Computed values

According to rev-vdW-DF2, the band of the twist of SiH2 bonded to two Si (mixed with the wag of SiH2 bonded to two Si; one mode per cell) at the reacting site after the step Si2H6(g) → Si2H5* + H* (at the two atoms of one dimer (bare Si and bare Si)) on clean Si(001)-(2×1) surface (supercell cross-section 2.4 nm²) (remark: the product may have lower forms) has a harmonic frequency of 632 cm-1.
At the rev-vdW-DF2 level, the band of the Si-O stretch of O bonded to Hf and Si (mixed with the Hf-O stretch of O bonded to Hf and Si; one mode per cell) at the reacting site after the step Hf-O-H* + HfCl4 → Hf-O-HfCl3* + HCl (earlier: HfCl4 binds at O-H and loses Cl as HCl, then H2O replaces the grafted group's Cl with OH, releasing HCl (three times)) on hydroxylated α-cristobalite SiO2(101) (single silanols, 4.9 OH/nm²) (supercell cross-section 1.6 nm²) (remark: such values missed their lab check in r2SCAN+rVV10; the product may have lower forms) shows a harmonic frequency of 997 cm-1.